Simulation summary

| compound | symmetry | system | method | ΔV/V [%] |
|---|---|---|---|---|
| Si6C5Ge | P3m1, #156 | pressure: 1.5 GPa | rev-vdW-DF2 | -1.168 |
| ordered Ga0.5Al0.5Se0.75S0.25 | P3m1, #156 | pressure: 1.5 GPa | PBE+D3(BJ) | -4.267 |
| CuPt-ordered Ga0.5Al0.5As | - | pressure: 2 GPa | r2SCAN | -2.518 |
| BiSbTe3 | R3m, #160 | pressure: 4.5 GPa | PBE+D3(BJ) | -8.042 |
| ordered InSe0.5S0.5 | P6_3mc, #186 | pressure: 2 GPa | PBE+D3(BJ) | -5.700 |
| W2NbTa2C5 | R-3m, #166 | pressure: 2.5 GPa | PBEsol | -0.688 |
| Cu4PdLa | R3m, #160 | pressure: 12 GPa | PBEsol | -8.211 |
| Sn4CuFe6 | R-3m, #166 | pressure: 10 GPa | PBEsol | -6.316 |
| ordered W0.75Mo0.25O3 | I4mm, #107 | pressure: 6 GPa | PBEsol | -3.179 |
| RuFeCr2N | P4/mmm, #123 | pressure: 4.5 GPa | PBEsol | -1.357 |
| Al3NiW | I4mm, #107 | pressure: 10 GPa | PBE | -5.831 |
| Ti2V2AlN3 | P63mc | at 12 GPa | PBE | -5.044 |
| β-cristobalite SiO2 | I-42d, #122 | pressure: 2.5 GPa | PBE | -9.084 |
| ReCl6 | R-3, #148 | pressure: 6 GPa | r²SCAN+rVV10 | -15.36 |
| MgIrP2 | R3m | at 2 GPa | PBE | -2.187 |
| dhcp Al | P6_3/mmc, #194 | pressure: 1.5 GPa | r2SCAN | -1.564 |